β-Si3N4 (P63/m), C on Si's site next to O on N's site, charge -2, C1 symmetry, atom: the defect's C, with 2 N and 1 Si as neighbours by r2SCAN → single-atom (Einstein) wavenumber (stiffest axis, with all other atoms held) 915 cm-1, single-atom (Einstein) wavenumber (middle axis, with all other atoms held) 834 cm-1, single-atom (Einstein) wavenumber (softest axis, with all other atoms held) 443 cm-1
low quartz (silica), C(i), charge -1, C1 symmetry, atom: the defect's C, with 1 O and 2 Si as neighbours by r2SCAN → single-atom (Einstein) wavenumber (stiffest axis, with all other atoms held) 1015 cm-1, single-atom (Einstein) wavenumber (middle axis, with all other atoms held) 945 cm-1, single-atom (Einstein) wavenumber (softest axis, with all other atoms held) 414 cm-1
silicon-I, B(Si)-Sn(Si) associate, charge -1, C3v symmetry, atom: the defect's B, with 3 Si and 1 Sn as neighbours by r2SCAN → single-atom (Einstein) wavenumber (stiffest axis, with all other atoms held) 594 cm-1, single-atom (Einstein) wavenumber (middle axis, with all other atoms held) 593 cm-1, single-atom (Einstein) wavenumber (softest axis, with all other atoms held) 535 cm-1
monoclinic hafnium oxide, S(O)-H(i) associate, charge +3, at a 3-fold site of O, C1 symmetry, atom: the defect's H, with 1 O and 1 Hf as neighbours by r2SCAN → single-atom (Einstein) wavenumber (stiffest axis, with all other atoms held) 3414 cm-1, single-atom (Einstein) wavenumber (middle axis, with all other atoms held) 894 cm-1, single-atom (Einstein) wavenumber (softest axis, with all other atoms held) 775 cm-1
4H-silicon carbide (P63mc, no. 186), C(Si)-V(Si) associate, 4H polytype, charge -1, Cs symmetry, atom: the defect's C, with 4 C as neighbours by r2SCAN (remark: the ground state's spin is unsure) → single-atom (Einstein) wavenumber (stiffest axis, with all other atoms held) 763 cm-1, single-atom (Einstein) wavenumber (middle axis, with all other atoms held) 679 cm-1, single-atom (Einstein) wavenumber (softest axis, with all other atoms held) 616 cm-1
sapphire (alumina), N(O), charge +2, C1 symmetry, atom: the defect's N, with 1 O and 3 Al as neighbours by RPBE at r2SCAN's lattice → single-atom (Einstein) wavenumber (stiffest axis, with all other atoms held) 690 cm-1